N12 predicts that monoclinic TiVNi2SiGe3 (space group C2/m, no. 12) (remark: doubtful: it includes the strain energy of another functional's geometry) has a ΔH_mix relative to TiVNi2Si4 (I4/mmm) and TiVNi2Ge4 (I4/mmm) of 4.071 meV/atom.